crystal & symmetry & functional & remark & HfSe2–HfS2 mixing energy (P-3m1 endmembers as reference) [meV/atom] \\
\hline
HfSeS & Cm & revPBE & doubtful: it includes the strain energy of another functional's geometry & -1.017 \\